Calculated properties

We ran r2SCAN+rVV10 on CaMg₅Sb₄ (space group P3̄m1) and found that its elastic constant (C11) is 83.7 GPa, its elastic constant (C12) is 37.5 GPa, its elastic constant (C13) is 22.7 GPa, its elastic constant (C33) is 82.1 GPa, its elastic constant (C44) is 21.3 GPa and its elastic constant (C14) is -4.3 GPa.
When Mo₆NbTi (space group Amm2) is calculated with DFT-r2SCAN, the elastic constant (C11) is 360 GPa, the elastic constant (C12) is 149 GPa, the elastic constant (C13) is 210 GPa, the elastic constant (C22) is 417 GPa, the elastic constant (C23) is 147 GPa and the elastic constant (C33) is 363 GPa.
When C₂₂H₂₆CdN₄O₆ (space group C2) is calculated with r2SCAN+rVV10, the elastic constant (C44) is 0.4 GPa, the elastic constant (C55) is 8.0 GPa, the elastic constant (C66) is 6.6 GPa, the elastic constant (C15) is -5.0 GPa, the elastic constant (C25) is -5.0 GPa and the elastic constant (C35) is 0.0 GPa.
We ran DFT-r2SCAN on Y6ZnSi2S14 (space group P3) and found that its elastic constant (C15) is -1.5 GPa.
When MnO₈P₂Sn (space group P2₁/m) is calculated with r2SCAN+U, the elastic constant (C46) is 3.1 GPa.
We ran DFT-r2SCAN on B₂Ni₅Pd (space group Immm) and found that its elastic constant (C44) is 82.4 GPa, its elastic constant (C55) is 115 GPa and its elastic constant (C66) is 90.6 GPa.
We ran r2SCAN+rVV10 on Ag₂CaF₆ (space group P1̄) and found that its elastic constant (C24) is -13.8 GPa, its elastic constant (C25) is -4.1 GPa, its elastic constant (C26) is 6.6 GPa, its elastic constant (C34) is -4.1 GPa, its elastic constant (C35) is -0.5 GPa and its elastic constant (C36) is 6.7 GPa.
When Ga₄Mg₃Zn₄ (space group Immm) is calculated with DFT-r2SCAN, the elastic constant (C44) is 40.0 GPa, the elastic constant (C55) is 12.8 GPa and the elastic constant (C66) is 12.0 GPa.
We ran DFT-r2SCAN on Sr2BiInO6 (space group P21/c) and found that its elastic constant (C46) is 0.3 GPa.
We ran DFT-r2SCAN on AgSc(SeO4)2 (space group C2/m) and found that its elastic constant (C46) is 9.0 GPa.
We ran DFT-r2SCAN on AlCaLa₁₄ (space group P4/mmm) and found that its elastic constant (C11) is 44.5 GPa, its elastic constant (C12) is 5.1 GPa, its elastic constant (C13) is 18.1 GPa, its elastic constant (C33) is 37.2 GPa, its elastic constant (C44) is 23.9 GPa and its elastic constant (C66) is 9.8 GPa.
We ran DFT-r2SCAN on Mn₂S₄Sr (space group Fdd2) and found that its elastic constant (C44) is 15.7 GPa, its elastic constant (C55) is 22.8 GPa and its elastic constant (C66) is 28.9 GPa.
When STe₂Zr (space group P2₁/m) is calculated with r2SCAN+rVV10, the elastic constant (C11) is 55.0 GPa, the elastic constant (C12) is 10.9 GPa, the elastic constant (C13) is 5.2 GPa, the elastic constant (C22) is 81.8 GPa, the elastic constant (C23) is 14.5 GPa and the elastic constant (C33) is 43.9 GPa.
We ran DFT-r2SCAN on Eu₂(C₂O₄)(HPO₃)₂·4H₂O (space group P1̄) and found that its elastic constant (C11) is 104 GPa, its elastic constant (C12) is 24.4 GPa, its elastic constant (C13) is 25.4 GPa, its elastic constant (C22) is 110 GPa, its elastic constant (C23) is 27.1 GPa and its elastic constant (C33) is 62.1 GPa.
When Hf₅P₆ (space group C2/m) is calculated with DFT-r2SCAN, the elastic constant (C46) is 28.8 GPa.
When C₁₂H₇Br₃O (space group P1̄) is calculated with r2SCAN+rVV10, the elastic constant (C24) is 2.0 GPa, the elastic constant (C25) is -1.8 GPa, the elastic constant (C26) is 0.0 GPa, the elastic constant (C34) is -0.2 GPa, the elastic constant (C35) is 0.5 GPa and the elastic constant (C36) is -3.5 GPa.